DFT results

According to harmonic transition-state theory on RPBE//rev-vdW-DF2, the reaction Co(iPr-dad)2* → Co(CH3CH(CH3)NCHCNCH(CH3)CH3)(iPr-dad)* + H* on Co/Si-terminated CoSi(100) (iPr-dad: 1,4-diisopropyl-1,4-diazabutadiene) has a log10(k_rev/s⁻¹) at 300 °C, per site at unit coverages of -0.3 and a log10 of the reactive sticking coefficient at 300 °C of -16.6. At the harmonic transition-state theory on optB88-vdW//rev-vdW-DF2 level, the reaction Mo(NH2)Cl2* → Mo(NH2)Cl* + Cl* on Mo/N-terminated β-Mo2N(001) (remark: the same calculation in rev-vdW-DF2 missed its lab check on barriers; the program warned about an electronic state) shows a log10(k_rev/s⁻¹) at 300 °C, per site at unit coverages of 10.2. According to harmonic transition-state theory on RPBE//rev-vdW-DF2, SiH3Cl_ads → SiH2Cl_ads + H_ads on silicon-terminated tetragonal WSi2(112) (remark: the saddle is mainly another motion than the bond's breaking) has a log10(k_rev/s⁻¹) at 300 °C, per site at unit coverages of -0.3 and a log10 of the reactive sticking coefficient at 300 °C of -7.3. At the harmonic transition-state theory on r²SCAN+rVV10//rev-vdW-DF2 level, the reaction of Ni(tmeda)Cl2* with AlCl2* to form Ni(tmeda)Cl* and AlCl3* on Al/Ni-terminated NiAl(110) (tmeda: tetramethylethylenediamine) (remark: the same calculation in rev-vdW-DF2 missed its lab check on barriers; the saddle is only one stage's, and another may be higher; DFT didn't follow the whole path) shows a log10(k_rev/s⁻¹) at 300 °C, per site at unit coverages of 2.0. At the harmonic transition-state theory on rev-vdW-DF2 level, the surface reaction O2(ad) → 2 O(ad) on Ru(0001) with coadsorbed cyclopentadienyl at 1.9 nm⁻² (simulation cell of 1.59 nm² in the surface plane) (remark: this method missed its lab check on clean surfaces' barriers; the saddle is mainly another motion than the bond's breaking) shows a log10(k_rev/s⁻¹) at 300 °C, per site at unit coverages of -19.7. According to harmonic transition-state theory on RPBE//rev-vdW-DF2, the decomposition of adsorbed SiH3OC(CH3)(CHC(CH3)(O)) to adsorbed acetylacetonate and adsorbed SiH3 on the ruthenium/silicon-terminated (110) face of RuSi in the CsCl structure (acac: acetylacetonate) (remark: it probably has a faster way to split) has a log10(k_rev/s⁻¹) at 300 °C, per site at unit coverages of 3.7 and a log10 of the reactive sticking coefficient at 300 °C of -13.3. At the harmonic transition-state theory on rev-vdW-DF2 level, the CH3OH* + O* → CH3O* + OH* step on the (321) surface of Mo (remark: this method missed its lab check on barriers; no saddle was found on the path) shows a log10(k_rev/s⁻¹) at 300 °C, per site at unit coverages of 4.6. At the harmonic transition-state theory on r²SCAN+rVV10//rev-vdW-DF2 level, the reaction HF* + O* → OH* + F* on Al-terminated θ-CuAl2(001) (remark: the same calculation in rev-vdW-DF2 missed its lab check on barriers) shows a log10(k_rev/s⁻¹) at 300 °C, per site at unit coverages of -1.8. At the harmonic transition-state theory on RPBE//rev-vdW-DF2 level, the reaction Rh(C2H4)2(acac)* + O* → Rh(C2H4)2* + CH3C(O)2CHC(CH3)O* on Rh(211) (acac: acetylacetonate) (remark: a pose with a barely broken bond is lower; only an estimate, as no saddle converged) shows a log10(k_rev/s⁻¹) at 300 °C, per site at unit coverages of 4.8. At the harmonic transition-state theory on RPBE//rev-vdW-DF2 level, the reaction MoH2Cp2* + H* → MoHCp2* + H2* on Si-terminated hexagonal MoSi2(10-11) (remark: the surface itself rearranges) shows a log10(k_rev/s⁻¹) at 300 °C, per site at unit coverages of 6.1. At the harmonic transition-state theory on RPBE//rev-vdW-DF2 level, SiHI2(ads) → SiI2(ads) + H(ads) on Ni-terminated δ-Ni2Si(100) (axes b < a < c) (remark: a bond is so stretched that an adsorbate may be little more than its pieces) shows a log10(k_rev/s⁻¹) at 300 °C, per site at unit coverages of 11.7. According to harmonic transition-state theory on optB88-vdW//rev-vdW-DF2, the reaction SiI3OC(CH3)(CHC(CH3)(O))* → SiI2OC(CH3)(CHC(CH3)(O))* + I* on Si-terminated NiSi2(111) (remark: the same calculation in rev-vdW-DF2 missed its lab check on barriers) has a log10(k_rev/s⁻¹) at 300 °C, per site at unit coverages of -0.8 and a log10 of the reactive sticking coefficient at 300 °C of 0.0. According to harmonic transition-state theory on RPBE//rev-vdW-DF2, SiI3OCH(CH3)2* dissociation to CH3CH(CH3)O* + SiI3* on Si-terminated TiSi2 (C54) (111) (remark: only an estimate, as no saddle converged) has a log10(k_rev/s⁻¹) at 300 °C, per site at unit coverages of -0.6 and a log10 of the reactive sticking coefficient at 300 °C of -19.3. At the harmonic transition-state theory on RPBE//rev-vdW-DF2 level, the *BH2N(C(CH3)(NCH(CH3)2))(CH(CH3)2) → *iPr-amd + *BH2 step on copper (111) (iPr-amd: N,N'-diisopropylacetamidinate) shows a log10(k_rev/s⁻¹) at 300 °C, per site at unit coverages of 9.0 and a log10 of the reactive sticking coefficient at 300 °C of -26.9. According to harmonic transition-state theory on r²SCAN+rVV10//rev-vdW-DF2, the reaction Ru(tmm)(CO)3* → Ru(tmm)(CO)2* + CO* on Al-terminated RuAl(100) (tmm: trimethylenemethane) (remark: the same calculation in rev-vdW-DF2 missed its lab check on barriers; a bond is so stretched that an adsorbate may be little more than its pieces; DFT didn't follow the whole path) has a log10(k_rev/s⁻¹) at 300 °C, per site at unit coverages of -5.0. At the harmonic transition-state theory on optB88-vdW//rev-vdW-DF2 level, *AlHCl2 → *AlHCl + *Cl over Co(0001) (remark: the same calculation in rev-vdW-DF2 missed its lab check on barriers; the path may not begin at the reactant's pose) shows a log10(k_rev/s⁻¹) at 300 °C, per site at unit coverages of 11.9 and a log10 of the reactive sticking coefficient at 300 °C of 0.0.